Compound; Symmetry; Case; Method; DD-RSH-CAM ionization potential [eV]; DD-RSH-CAM electron affinity [eV]
SnPb7Cs8O12; P21/m; (100) slab; DD-RSH-CAM, as a correction to r²SCAN; 4.23; -0.01
Fr2O; R-3m; (0001) slab; DD-RSH-CAM, as a correction to r²SCAN+rVV10; 3.09; 0.44